First-principles data

strontium scandium iridium oxide (Sr3ScIrO6) (R-3c, No. 167), temperature: 300 K; r2SCAN; lattice component of thermal conductivity (κ_l) 6.3 W m⁻¹ K⁻¹; isotopically pure κ_ph 6.3 W m⁻¹ K⁻¹; lattice thermal conductivity of a polycrystal with 100 nm grains 4.6 W m⁻¹ K⁻¹; lattice thermal diffusivity 2.5 mm²/s; volumetric specific heat at constant volume 2.48 MJ/(m³ K); heat-capacity-weighted phonon–phonon linewidth in per cent of frequency 1.5